DFT results

compound, symmetry, system, method, result, lab value
KPb7Mo8O32, P-4, -, HSE06, density 6.37 g cm⁻³; E_hull (compound itself excluded from the hull) 29 meV/atom, -
ThFe2Co2Si2P10, C2/m, -, r2SCAN+rVV10, density 5.80 g cm⁻³; E_hull (compound itself excluded from the hull) 29 meV/atom; E_coh 4.80 eV atom⁻¹, -
Li2H4TeO6, C2/m, -, r2SCAN+rVV10, density 3.75 g cm⁻³; E_hull (compound itself excluded from the hull) -8 meV/atom; E_coh 3.91 eV atom⁻¹, -
Mg2HfZrN4, R-3m, -, r2SCAN, density 6.85 g cm⁻³; E_hull (compound itself excluded from the hull) 13 meV/atom; E_coh 5.96 eV atom⁻¹, -
Ba2In2Ta2O9, P-3m1, -, r2SCAN, density 7.99 g cm⁻³; E_hull (compound itself excluded from the hull) 80 meV/atom; E_coh 6.12 eV atom⁻¹, -
Bi4ZnW3O16, Ccc2, -, r2SCAN, density 8.48 g cm⁻³; E_hull (compound itself excluded from the hull) 19 meV/atom; E_coh 5.23 eV atom⁻¹, -
TeSe2, P-3m1, -, rev-vdW-DF2, density 5.85 g cm⁻³; DOS(EF) 0.009 per eV per atom, -
Be12BC7, R-3, -, r2SCAN, density 2.48 g cm⁻³; E_hull (compound itself excluded from the hull) 221 meV/atom; E_coh 5.30 eV atom⁻¹, -
Li6MgO4, Cmcm, -, r2SCAN, density 2.17 g cm⁻³; E_hull (compound itself excluded from the hull) 74 meV/atom; E_coh 4.14 eV atom⁻¹, -
GdAg9Au17, Imm2, -, r2SCAN, density 15.44 g cm⁻³; E_hull (compound itself excluded from the hull) 54 meV/atom; E_coh 3.37 eV atom⁻¹; DOS(EF) 0.30 per eV per atom, -
Lu5Si3C, P63/mcm, -, r2SCAN, density 8.94 g cm⁻³; E_hull (compound itself excluded from the hull) 29 meV/atom; E_coh 5.53 eV atom⁻¹; DOS(EF) 0.59 per eV per atom, -
Bi3Se3S, P21/m, -, r2SCAN+rVV10, density 7.49 g cm⁻³; E_hull (compound itself excluded from the hull) 101 meV/atom; E_coh 3.01 eV atom⁻¹; DOS(EF) 0.37 per eV per atom, -
AuPO3, C2/c, -, r2SCAN+rVV10, density 6.06 g cm⁻³; E_hull (compound itself excluded from the hull) 72 meV/atom; E_coh 4.70 eV atom⁻¹, -
RaHf2N3, P-3m1, spin-paired calculation, r2SCAN, density 11.73 g cm⁻³; E_coh 6.25 eV atom⁻¹; DOS(EF) 0.213 per eV per atom, -
Ba2HgTe2, P4/nmm, -, r2SCAN, density 5.98 g cm⁻³; E_hull (compound itself excluded from the hull) 65 meV/atom; E_coh 3.44 eV atom⁻¹, -
Ba4Mo3O12(AsO4), C2, -, r2SCAN, density 4.86 g cm⁻³; E_hull (compound itself excluded from the hull) 57 meV/atom; E_coh 5.59 eV atom⁻¹, -
Pt3Ag, Cmmm, -, r2SCAN, density 18.44 g cm⁻³; E_hull (compound itself excluded from the hull) 6 meV/atom; E_coh 5.01 eV atom⁻¹; DOS(EF) 0.80 per eV per atom, -
GdAg8Hg16Ga7S32, P-42m, -, HSEsol, density 6.38 g cm⁻³; E_hull (compound itself excluded from the hull) 20 meV/atom, -
TiAsTe4, Cmc21, -, r2SCAN+D4, density 6.15 g cm⁻³; E_hull (compound itself excluded from the hull) 78 meV/atom; DOS(EF) 0.70 per eV per atom, -
Cs2K2Ba5O7, P-3m1, -, r2SCAN+rVV10, density 5.10 g cm⁻³; E_hull (compound itself excluded from the hull) 27 meV/atom; E_coh 4.35 eV atom⁻¹, -
Chevrel-phase CeMo6Se8, R-3, -, r2SCAN, density 7.07 g cm⁻³; E_hull (compound itself excluded from the hull) -18 meV/atom; E_coh 4.74 eV atom⁻¹; DOS(EF) 0.52 per eV per atom, -
Ca4Sn3Te7, I4/mmm, -, r2SCAN+rVV10, density 5.23 g cm⁻³; E_hull (compound itself excluded from the hull) 12 meV/atom; E_coh 3.84 eV atom⁻¹, -
Bi2O5, C2/c, -, r2SCAN+rVV10, density 8.90 g cm⁻³; E_hull (compound itself excluded from the hull) 208 meV/atom; E_coh 3.57 eV atom⁻¹; DOS(EF) 0.04 per eV per atom, -
Nb3Te2Br4, P-1, -, r2SCAN+D4, density 5.94 g cm⁻³; E_hull (compound itself excluded from the hull) 24 meV/atom, -
TiWC2, P63/mmc, -, r2SCAN, density 10.44 g cm⁻³; E_hull (compound itself excluded from the hull) -4 meV/atom; E_coh 7.58 eV atom⁻¹; DOS(EF) 0.11 per eV per atom, -
Cs2AgVS4, Fddd, -, r2SCAN, density 3.63 g cm⁻³; E_hull (compound itself excluded from the hull) -52 meV/atom; E_coh 3.76 eV atom⁻¹, -
Rb2Ti3InBi4, R-3m, -, r2SCAN+rVV10, density 6.90 g cm⁻³; E_hull (compound itself excluded from the hull) -6 meV/atom; E_coh 3.31 eV atom⁻¹; DOS(EF) 0.36 per eV per atom, -
Ca5LaCu16Al7, Cm, -, r2SCAN, density 5.19 g cm⁻³; E_hull (compound itself excluded from the hull) 62 meV/atom; E_coh 3.73 eV atom⁻¹; DOS(EF) 0.43 per eV per atom, -
NiAs-type MgTe, P63/mmc, -, r2SCAN+rVV10, density 4.85 g cm⁻³; E_hull (compound itself excluded from the hull) 23 meV/atom; E_coh 3.17 eV atom⁻¹, "MgTe (phase not stated): cohesive energy 132 kcal/mol (four-coordinate structure); MgTe (wurtzite, P63mc): density 3.85 g/cm³"
LiBi4S7, Cm, -, r2SCAN+rVV10, density 6.20 g cm⁻³; E_hull (compound itself excluded from the hull) 73 meV/atom; E_coh 3.28 eV atom⁻¹; DOS(EF) 0.37 per eV per atom, -
Hg2WMoO8, Pc, -, r2SCAN, density 7.95 g cm⁻³; E_hull (compound itself excluded from the hull) 11 meV/atom; E_coh 4.74 eV atom⁻¹, -
K4IrCuSn9, I4mm, -, r2SCAN+rVV10, density 4.84 g cm⁻³; E_hull (compound itself excluded from the hull) 82 meV/atom; E_coh 3.30 eV atom⁻¹, -